monoclinic ZnCd5S6 (#6) / r2SCAN / length of lattice vector a: 7.105 Å / lattice parameter b: 4.085 Å / c-axis lattice parameter: 10.06 Å
tetragonal GaPdRuHf (#119), neutral H_i, 32-site supercell, all Δμ = 0 relative to the elemental phases / PET-MAD-S 1.6 (machine-learned potential) / E_f: 0.5 eV
NbNi4 (Imma), (001) surface, 12.2 Å film / HSE12 / N(E) within ~0.2 eV of EF: 0.350 states/eV per atom
orthorhombic AlB4N5 (#44), neutral v_Al, simulation box of 50 atoms / LDA / total spin moment ms of the cell: 1 Bohr magnetons / largest local magnetic moment (spin contribution): 0.415 Bohr magnetons
BaPbTaNbO6 (I4/mmm) / LDA (remark: doubtful: it includes the strain energy of another functional's geometry) / ΔH_mix relative to BaPbTa2O6 (P4/mmm) and BaPbNb2O6 (P4/mmm): -6.098 meV per atom
HfCrP, (001) film, about 8 Å thick, with Fe for the outermost Hf / r2SCAN (remark: doubtful) / N(E) within ~0.2 eV of EF: 0.434 states/eV per atom / spin polarization around the Fermi energy: 12.90 % / largest local magnetic moment (spin contribution): 3.368 Bohr magnetons
Ru5Si3 (Pbam) / HSE06 / N(E) within ~0.4 eV of EF: 0.440 states/eV per atom
(110)-oriented monoclinic CuAg4 surface (#15), 8.7-Å-thick slab / HISS (remark: doubtful: it includes the strain energy of another functional's geometry) / surface energy γ: 1.0 J/m²